Computed values

LDA predicts that the (100) surface of marcasite-type RuAs2 in Pnnm (10.9 Å film) has a workfunction of 5.02 eV.
LDA predicts that a (10-10) slab of WAs in P63mc (5.2 Å film) has a density of electronic states g(E) within roughly 0.4 eV on either side of the Fermi level of 0.688 states/eV per atom.
GGA-PBE predicts that neutral Al_Ga in AlGaIn2Sb4 in Pm (32-atom cell, from the pure elements) (remark: doubtful) has an energy of formation of -0.02 eV.
GGA-PBE gives a (010) slab of MoW in Cmmm (4.4 Å film) a density of electronic states g(E) within roughly 0.2 eV on either side of the Fermi level of 1.016 states/eV per atom.
GGA-PBEsol gives AlGaBAs3 in C2221 a calculated maximum gap around the Fermi energy of 1.020 eV and a calculated energy gap between occupied and unoccupied states of 1.020 eV.
GGA-PBEsol gives a (11-20) slab of Ga2NP in P3m1 (3.6 Å film) an ionization energy of 5.38 eV.
GGA-PBE predicts that Na_Rb (20-fold site) in Hf2Rb2O5 in P4/mmm (1 in 8) (remark: doubtful) has a calculated maximum gap around the Fermi energy of 1.982 eV.
rVV10 predicts that a neutral Mo-on-W antisite (site 1 of 2) in WMoSe2Te2 in P3m1 (36-atom cell) has a calculated maximum gap around the Fermi energy of 0.492 eV and a calculated energy gap between occupied and unoccupied states of 0.492 eV.
GGA-PBEsol gives Al3In in Cmmm a density of electronic states g(E) within roughly 0.4 eV on either side of the Fermi level of 0.414 states/eV per atom.
MS2 predicts that Ag_Mg (site 1 of 2) in SnCdMg2O4 in Pm (1 in 8) has a calculated energy gap between occupied and unoccupied states of 0.000 eV.
LDA predicts that neutral Vac_O (next to 1 Sb and 2 V) in SbVO4 in I-4m2 (24-atom cell) has a density of electronic states g(E) within roughly 0.4 eV on either side of the Fermi level of 0.380 states/eV per atom, a near-E_F spin polarization of -3.40 %, a total magnetization of the cell of 0.627 Bohr magnetons and a largest atomic spin magnetic moment of 1.423 Bohr magnetons.
PBEsol+U predicts that Ti2HfC3 in P-3m1 has a density of electronic states g(E) within roughly 0.4 eV on either side of the Fermi level of 0.141 states/eV per atom.
PET-OMAD-S (machine-learned potential) predicts that a (110) slab of MoWSi4 in Cmme (7.8 Å film) has a γ_surf of 2.71 J/m².
GGA-PBE predicts that Si has a calculated electronic band gap of 0.61 eV. Measurements on it find a band gap of 1.12 eV (diamond structure).
LDA predicts that a 2D sheet of HgPbSe2 in R3m (2 layers) (remark: doubtful) has an ionization energy of 5.40 eV.
GGA-PBE gives Ge_Ga (site 2 of 4) in Ga2InN3 in P3m1 (1 in 12) (remark: doubtful: it includes the strain energy of another functional's geometry) a ΔE_sub of 1.19 eV.
r²SCAN+D3(BJ) gives a sheet of Sb2Se3 in Pnma (1 layer) (remark: doubtful: it includes the strain energy of another functional's geometry) a formation energy from the elements of -0.17 eV atom⁻¹.
r²SCAN gives a (110) slab of B1 PbSe (17.5 Å film) an ionization energy of 4.76 eV.
GGA-PBEsol predicts that Cu3InO2 in R-3m has a density of electronic states g(E) within roughly 0.2 eV on either side of the Fermi level of 0.083 states/eV per atom.
GGA-PBEsol predicts that a (001) slab of Co2P in Pnma (9.8 Å film) has a γ_surf of 2.33 J/m².
revPBE gives a (11-20) slab of PtSrAs in P63/mmc (4.3 Å film) (remark: doubtful) a density of electronic states g(E) within roughly 0.4 eV on either side of the Fermi level of 0.586 states/eV per atom.
GGA-PBEsol gives a (100) slab of TiWO4 in Pmma (3.9 Å film) an average distance from each atom to its closest neighbor of 1.848 angstrom, a slab thickness d between the centres of the outermost atoms of 2.663 angstrom and a shortest interatomic distance of 1.752 angstrom.
GGA-PBEsol gives B_C (site 2 of 3) in VZr4C5 in R-3m (6.67% B) an a of 3.244 angstrom, a unit-cell edge length c of 39.46 angstrom, a doped-site bond distance d_avg, averaged over the 6 nearest neighbours of 2.365 angstrom and a ΔV_atom/V_atom of 0.655 %.
GGA-PBE gives a (100) slab of β-Ga2O3 in C2/m (12.1 Å film) an ionization energy of 7.04 eV.
WC predicts that a (010) slab of TiHfO4 in P21/m (7.3 Å film) has a calculated direct band gap of 3.494 eV.
GGA-PBEsol gives PtAg3 in Pm-3m a mean atomic volume of 16.1 A^3/atom.
HSE predicts that ScAlGa2S6 in R3 (remark: doubtful: it includes the strain energy of another functional's geometry) has an energy relative to the composition-weighted average of ScGaS3 and AlGaS3 in their R3c forms of 5.909 meV/atom.
GGA-PBEsol predicts that Ga5As4Sb in Imm2 has an a of 4.090 angstrom, a b of 20.42 angstrom, a unit-cell edge length c of 5.762 angstrom, a crystallographic density D_x of 5.313 g cm⁻³, an average distance from each atom to its closest neighbor of 2.479 angstrom and a shortest interatomic distance of 2.461 angstrom.
optB88-vdW gives Sn4Ge4SSe5Te2 in Pm a formation energy from the elements of -0.32 eV atom⁻¹.
GGA-PBEsol predicts that a 2D sheet of SnTaS2Se2 in P2/m (2 layers) has a workfunction of 5.42 eV.
GGA-PBEsol gives a (001) slab of TiN (18.9 Å film) an average distance from each atom to its closest neighbor of 2.068 angstrom, a slab thickness d between the centres of the outermost atoms of 16.93 angstrom and a shortest interatomic distance of 1.967 angstrom.
GGA-PBEsol predicts that a (110)-cut slab of AlNi (about 8 Å thick) has a density of electronic states g(E) within roughly 0.2 eV on either side of the Fermi level of 0.504 states/eV per atom.